Computed values

Au₈CuSn₂ (Immm, no. 71), neutral carbon at an interstitial site (Cᵢ), 33-atom cell, chemical potentials of the pure elements / DFT-r2SCAN / formation enthalpy: 3.35 eV
Sc₄Rh₂PdZn (R3̄m, no. 166), neutral zinc vacancy (VZn), 32-atom cell, chemical potentials of the pure elements / DFT-r2SCAN / formation enthalpy: 0.76 eV
ordered In₀.₂₅Ga₀.₂₅Al₀.₅N (Amm2, no. 38), neutral indium vacancy (VIn), 32-atom cell, chemical potentials of the pure elements / SCAN+rVV10 (remark: doubtful: it includes the strain energy of another functional's geometry) / formation enthalpy: 5.48 eV
LaMnFeSi₂ (I4̄m2, no. 119), neutral silicon-on-manganese antisite (SiMn), 25-atom cell, chemical potentials of the pure elements / DFT-PBEsol / formation enthalpy: 0.35 eV
CoPtNi₃Al₃ (P4mm, no. 99), neutral cobalt vacancy (VCo), 32-atom cell, chemical potentials of the pure elements / BEEF-vdW (remark: doubtful: it includes the strain energy of another functional's geometry) / formation enthalpy: 1.23 eV
TeS (P212121), neutral S-on-Te antisite (site 1 of 2), 32-atom cell, S-rich / r2SCAN+rVV10 (remark: doubtful: it includes the strain energy of another functional's geometry) / formation enthalpy: 0.04 eV
Be₃CdZn₃S₇ (R3m, no. 160), neutral zinc-on-beryllium antisite (ZnBe) (site 1 of 3), 42-atom cell, chemical potentials of the pure elements / r2SCAN+D4 (remark: doubtful: it includes the strain energy of another functional's geometry) / formation enthalpy: 0.17 eV
HgMnF6 (R-3), neutral F vacancy, 32-atom cell, from the pure elements / DFT (LDA) (remark: doubtful: it includes the strain energy of another functional's geometry) / formation enthalpy: 3.33 eV
TaFePt₂ (P4/mmm, no. 123), neutral platinum vacancy (VPt), 32-atom cell, chemical potentials of the pure elements / DFT-r2SCAN (remark: doubtful) / formation enthalpy: 2.75 eV
Ca₂AgIn₈ (P4/mmm, no. 123), neutral indium self-interstitial (Inᵢ), 44-atom cell, chemical potentials of the pure elements / r2SCAN+D4 (remark: doubtful) / formation enthalpy: 0.08 eV
Y₃SeS₂ (P3̄m1, no. 164), neutral selenium vacancy (VSe), 24-atom cell, chemical potentials of the pure elements / DFT-HSE06 (remark: doubtful: it includes the strain energy of another functional's geometry) / formation enthalpy: 3.94 eV
LaRhGa₆ (P4/mmm, no. 123), neutral rhodium vacancy (VRh), 32-atom cell, chemical potentials of the pure elements / DFT-HSE06 (remark: doubtful: it includes the strain energy of another functional's geometry) / formation enthalpy: 2.89 eV
Zn₃S₂Se (Pm, no. 6), neutral sulfur vacancy (VS) (site 1 of 4), 24-atom cell, chemical potentials of the pure elements / DFT-r2SCAN / formation enthalpy: 4.18 eV
Ga5Al3N4P4 (R3m), neutral O interstitial, 48-atom cell, from the pure elements / revTPSS (remark: doubtful: it includes the strain energy of another functional's geometry) / formation enthalpy: -2.09 eV
Y₅Au₂Sb (I4/mcm, no. 140), neutral yttrium self-interstitial (Yᵢ), 32-atom cell, chemical potentials of the pure elements / DFT-HSE06 (remark: doubtful: it includes the strain energy of another functional's geometry) / formation enthalpy: 3.34 eV
CoGeTe (Pbca, no. 61), neutral germanium vacancy (VGe), 24-atom cell, chemical potentials of the pure elements / DFT-PBEsol / formation enthalpy: 2.78 eV
PdAg₂F₆ (P3̄1m, no. 162), neutral fluorine vacancy (VF), 27-atom cell, chemical potentials of the pure elements / SevenNet-0 (machine-learned potential) / formation enthalpy: 1.94 eV
YAu₅ (F4̄3m, no. 216), neutral yttrium vacancy (VY), yttrium-rich, 24 atoms/cell / PET-OMAD-S (machine-learned potential) / formation enthalpy: 3.92 eV
LaPt₄Zn (F4̄3m, no. 216), neutral nitrogen at an interstitial site (Nᵢ), 24-atom cell, chemical potentials of the pure elements / DFT-PBEsol / formation enthalpy: 1.76 eV
CuTe₂Se₂ (P1̄, no. 2), neutral selenium-on-tellurium antisite (SeTe), 30-atom cell, chemical potentials of the pure elements / DFT (LDA) (remark: doubtful: it includes the strain energy of another functional's geometry) / formation enthalpy: 0.06 eV
WPd₁₂ (Im3̄, no. 204), neutral carbon at an interstitial site (Cᵢ), tungsten-rich, 26 atoms/cell / DFT-r2SCAN / formation enthalpy: 0.96 eV
MgCu2SnSe4 (I-42m), neutral Sn vacancy, 32-atom cell, from the pure elements / SOGGA (remark: doubtful: it includes the strain energy of another functional's geometry) / formation enthalpy: 3.50 eV
ordered Ga₀.₁₂₅Al₀.₈₇₅P (P3m1, no. 156), neutral phosphorus vacancy (VP) (site 4 of 8), 64-atom cell, chemical potentials of the pure elements / DFT-PBEsol / formation enthalpy: 3.91 eV
ordered InP₀.₄As₀.₆ (Cm, no. 8), neutral phosphorus-on-indium antisite (PIn) (site 2 of 5), 30-atom cell, chemical potentials of the pure elements / DFT-r2SCAN (remark: doubtful) / formation enthalpy: 2.52 eV